DFT results

PbSi5C5Sn [P3m1, no. 156] | SevenNet-l3i5 (machine-learned potential) | lowest zone-center optical phonon frequency (negative if imaginary): 32.79 cm⁻¹
InAlN2 [P3m1, no. 156], +2.25% uniaxial strain along [1-100] | DFT-PBEsol | lowest zone-center optical phonon frequency (negative if imaginary): 142.6 cm⁻¹
AuScAg2 [Fm-3m, no. 225] | DFT-PBE | lowest zone-center optical phonon frequency (negative if imaginary): 102.0 cm⁻¹
RuCoPdNi [Pmmm] | PET-OMat-S (machine-learned potential) | lowest zone-center optical phonon frequency (negative if imaginary): 120.5 cm⁻¹
Ge3C [P-4m2, no. 115] | GFN1-xTB (tight binding) | lowest zone-center optical phonon frequency (negative if imaginary): 77.81 cm⁻¹
In6P2NAs3 [P31m, no. 157] | DFT-PBE | lowest zone-center optical phonon frequency (negative if imaginary): 47.13 cm⁻¹
LuGa2AlO6 [R3, no. 146] | DFT-PBEsol | lowest zone-center optical phonon frequency (negative if imaginary): 139.1 cm⁻¹ | ε∞ (isotropic average): 4.197 | orientationally averaged refractive index in the long-wavelength limit: 2.049 | optical birefringence (extraordinary minus ordinary): -0.040
In3P2As [P3m1, no. 156] | PET-OMAD-S (machine-learned potential) | lowest zone-center optical phonon frequency (negative if imaginary): 42.81 cm⁻¹
Au2WS4 [P-42m, no. 111], +1.5% uniaxial strain along [110] | PBE+D3(BJ) | lowest zone-center optical phonon frequency (negative if imaginary): 35.91 cm⁻¹
HfNbTi2O8 [P422, no. 89] | PET-OMat-S (machine-learned potential) | lowest zone-center optical phonon frequency (negative if imaginary): 99.45 cm⁻¹
niobium subcarbide (Nb2C) [P-3m1, no. 164], +2.4% biaxial strain in the (0001) plane | MACE-MPA-0 (machine-learned potential) | lowest zone-center optical phonon frequency (negative if imaginary): 146.6 cm⁻¹
Ge4C [I-4m2, no. 119] | PET-MAD-S 1.6 (machine-learned potential) | lowest zone-center optical phonon frequency (negative if imaginary): 63.09 cm⁻¹
CoPtB2 [Amm2, no. 38] | SevenNet-l3i5 (machine-learned potential) | lowest zone-center optical phonon frequency (negative if imaginary): -167.5 cm⁻¹
InPbAsI2 [P-6m2, no. 187] | optB88-vdW | lowest zone-center optical phonon frequency (negative if imaginary): -107.5 cm⁻¹
CaCdF4 [P4/mmm, no. 123], +1.6% biaxial strain in the (100) plane, other dimensions held | PET-OMAD-S+D3(BJ) (machine-learned potential) | lowest zone-center optical phonon frequency (negative if imaginary): 96.73 cm⁻¹
SnGeS2 [R-3m] | DFT-PBEsol | lowest zone-center optical phonon frequency (negative if imaginary): -62.81 cm⁻¹
Ge3Si [C2/m], +1.6% biaxial strain in the (100) plane | Tersoff (force field) | lowest zone-center optical phonon frequency (negative if imaginary): 161.7 cm⁻¹
Ta2Nb2AsBi3 [C2, no. 5] | PET-OMAD-S (machine-learned potential) | lowest zone-center optical phonon frequency (negative if imaginary): 41.07 cm⁻¹
K2AgSb [Cmcm] | PET-OMAD-S (machine-learned potential) | lowest zone-center optical phonon frequency (negative if imaginary): 52.61 cm⁻¹
alpha-quartz SiO2 [P3221], -1.2% uniaxial strain along [0001] | DFT-PBEsol | lowest zone-center optical phonon frequency (negative if imaginary): 125.2 cm⁻¹ | ε∞ (isotropic average): 2.491; vs experiment: unstrained SiO2 (α-quartz, P3121): electronic permittivity = 2.4
C7Sn [P3m1, no. 156] | PET-OMat-S (machine-learned potential) | lowest zone-center optical phonon frequency (negative if imaginary): 67.78 cm⁻¹
ScSbSTe2, nanosheet | DFT-PBE | lowest zone-center optical phonon frequency (negative if imaginary): 52.20 cm⁻¹
Ruddlesden-Popper Sr2TiO4 [I4/mmm], at 10 GPa | PET-OMAD-S (machine-learned potential) | lowest zone-center optical phonon frequency (negative if imaginary): 133.6 cm⁻¹
CuAu-ordered copper indium diselenide, at 1 GPa | vdW-DF2 | lowest zone-center optical phonon frequency (negative if imaginary): 45.33 cm⁻¹
SrAlGe [P-6m2, no. 187] | PET-OMat-S (machine-learned potential) | lowest zone-center optical phonon frequency (negative if imaginary): 62.91 cm⁻¹
In2PAs [P-4m2, no. 115], -2% biaxial strain in the (100) plane | PET-OMat-S (machine-learned potential) | lowest zone-center optical phonon frequency (negative if imaginary): 56.90 cm⁻¹
Sn2GeSi [P3m1, no. 156] | PET-OMat-S (machine-learned potential) | lowest zone-center optical phonon frequency (negative if imaginary): 42.13 cm⁻¹
titanium orthosilicate (TiSiO4) [Cmmm, no. 65], -0.8% biaxial strain in the (010) plane | PET-OMat-S (machine-learned potential) | lowest zone-center optical phonon frequency (negative if imaginary): 134.9 cm⁻¹
Ta5As6 [P63/mcm] | PET-OMAD-S (machine-learned potential) | lowest zone-center optical phonon frequency (negative if imaginary): -59.13 cm⁻¹
Sc2YN3 [I4/mmm, no. 139], on the lattice of Sc2InN3 | PET-MAD-S 1.6 (machine-learned potential) | lowest zone-center optical phonon frequency (negative if imaginary): 184.1 cm⁻¹
GaAlP2 [R3m, no. 160], -3.6% biaxial strain in the (0001) plane, other dimensions held | DFT-PBEsol | lowest zone-center optical phonon frequency (negative if imaginary): 62.50 cm⁻¹ | ε∞ (isotropic average): 9.244 | orientationally averaged refractive index in the long-wavelength limit: 3.040 | optical birefringence (extraordinary minus ordinary): 0.032
B4AlNP4 [R3m, no. 160] | PET-OMat-S (machine-learned potential) | lowest zone-center optical phonon frequency (negative if imaginary): 126.2 cm⁻¹